post-aragonite BaCO3 / r2SCAN / rms displacement along one axis at 298 K (Ba): 0.102 Å / rms displacement along one axis at 298 K (C): 0.097 Å / rms displacement along one axis at 298 K (O): 0.122 Å
TaAg3S4 (space group Pmn21) / r2SCAN / rms displacement along one axis at 298 K (Ag): 0.221 Å / rms displacement along one axis at 298 K (Ta): 0.123 Å / rms displacement along one axis at 298 K (S): 0.165 Å
Cr4FeCuSe4S4 (space group F-43m) / r2SCAN / rms displacement along one axis at 298 K (Cu): 0.112 Å / rms displacement along one axis at 298 K (Fe): 0.083 Å / rms displacement along one axis at 298 K (Cr): 0.079 Å / rms displacement along one axis at 298 K (Se): 0.082 Å / rms displacement along one axis at 298 K (S): 0.081 Å
Rb2S2 (space group P-62m) / r2SCAN+rVV10 / rms displacement along one axis at 298 K (Rb): 0.160 Å / rms displacement along one axis at 298 K (S): 0.157 Å
cubic Laves phase Co2Hf / r2SCAN / rms displacement along one axis at 298 K (Hf): 0.076 Å / rms displacement along one axis at 298 K (Co): 0.065 Å
Tb3CuSiS7 (space group P63) / r2SCAN / rms displacement along one axis at 298 K (Tb): 0.084 Å / rms displacement along one axis at 298 K (Cu): 0.103 Å / rms displacement along one axis at 298 K (Si): 0.078 Å / rms displacement along one axis at 298 K (S): 0.085 Å
Cr2ZnSe4 (space group Fd-3m) / r2SCAN / rms displacement along one axis at 298 K (Zn): 0.096 Å / rms displacement along one axis at 298 K (Cr): 0.079 Å / rms displacement along one axis at 298 K (Se): 0.081 Å
MnY2F8 (space group C2/m) / r2SCAN+U / rms displacement along one axis at 298 K (Y): 0.074 Å / rms displacement along one axis at 298 K (Mn): 0.106 Å / rms displacement along one axis at 298 K (F): 0.098 Å
V2MnK2O7 (space group P-421m) / r2SCAN+U / rms displacement along one axis at 298 K (K): 0.156 Å / rms displacement along one axis at 298 K (Mn): 0.120 Å / rms displacement along one axis at 298 K (V): 0.106 Å / rms displacement along one axis at 298 K (O): 0.146 Å
Heusler SnCo2Sc / r2SCAN / rms displacement along one axis at 298 K (Sc): 0.065 Å / rms displacement along one axis at 298 K (Co): 0.072 Å / rms displacement along one axis at 298 K (Sn): 0.063 Å
IrSbP (space group P21/c) / r2SCAN / rms displacement along one axis at 298 K (Ir): 0.050 Å / rms displacement along one axis at 298 K (Sb): 0.057 Å / rms displacement along one axis at 298 K (P): 0.059 Å
PbSb2O6-type MnSb2O6 / r2SCAN+U / rms displacement along one axis at 298 K (Mn): 0.085 Å / rms displacement along one axis at 298 K (Sb): 0.063 Å / rms displacement along one axis at 298 K (O): 0.079 Å
Tb2CuS2O12H4 (space group P21/c) / r2SCAN / rms displacement along one axis at 298 K (Tb): 0.071 Å / rms displacement along one axis at 298 K (Cu): 0.088 Å / rms displacement along one axis at 298 K (H): 0.160 Å / rms displacement along one axis at 298 K (S): 0.077 Å / rms displacement along one axis at 298 K (O): 0.103 Å
Rb2Zn(H2P2O7)2·2H2O (space group P-1) / r2SCAN / rms displacement along one axis at 298 K (Rb): 0.160 Å / rms displacement along one axis at 298 K (Zn): 0.116 Å / rms displacement along one axis at 298 K (H): 0.177 Å / rms displacement along one axis at 298 K (P): 0.113 Å / rms displacement along one axis at 298 K (O): 0.143 Å
A15 SnMo3 / r2SCAN / rms displacement along one axis at 298 K (Mo): 0.057 Å / rms displacement along one axis at 298 K (Sn): 0.059 Å
Al2TeS4 (space group I4/m) / r2SCAN / rms displacement along one axis at 298 K (Al): 0.104 Å / rms displacement along one axis at 298 K (Te): 0.109 Å / rms displacement along one axis at 298 K (S): 0.105 Å
MnLi3O4 (space group Pmn21) / r2SCAN+U / rms displacement along one axis at 298 K (Li): 0.112 Å / rms displacement along one axis at 298 K (Mn): 0.078 Å / rms displacement along one axis at 298 K (O): 0.095 Å
TaIr3Ba4O12 (space group R-3m) / r2SCAN / rms displacement along one axis at 298 K (Ba): 0.084 Å / rms displacement along one axis at 298 K (Ir): 0.055 Å / rms displacement along one axis at 298 K (Ta): 0.055 Å / rms displacement along one axis at 298 K (O): 0.086 Å
SrTiF6·2H2O (space group P21/c) / r2SCAN / rms displacement along one axis at 298 K (Sr): 0.115 Å / rms displacement along one axis at 298 K (Ti): 0.107 Å / rms displacement along one axis at 298 K (O): 0.151 Å / rms displacement along one axis at 298 K (H): 0.221 Å / rms displacement along one axis at 298 K (F): 0.167 Å
ZrCr2S4 (space group C2/m) / r2SCAN / rms displacement along one axis at 298 K (Cr): 0.078 Å / rms displacement along one axis at 298 K (Zr): 0.076 Å / rms displacement along one axis at 298 K (S): 0.082 Å
AsO2 (space group Pnma) / r2SCAN+rVV10 / rms displacement along one axis at 298 K (As): 0.094 Å / rms displacement along one axis at 298 K (O): 0.116 Å
paradamite (Zn2AsO5H) / r2SCAN / rms displacement along one axis at 298 K (Zn): 0.098 Å / rms displacement along one axis at 298 K (H): 0.165 Å / rms displacement along one axis at 298 K (As): 0.077 Å / rms displacement along one axis at 298 K (O): 0.100 Å
V8N (space group P42/mnm) / r2SCAN / rms displacement along one axis at 298 K (V): 0.067 Å / rms displacement along one axis at 298 K (N): 0.067 Å
PbFeO4B (space group Pnma) / r2SCAN+U / rms displacement along one axis at 298 K (Pb): 0.094 Å / rms displacement along one axis at 298 K (Fe): 0.081 Å / rms displacement along one axis at 298 K (B): 0.084 Å / rms displacement along one axis at 298 K (O): 0.095 Å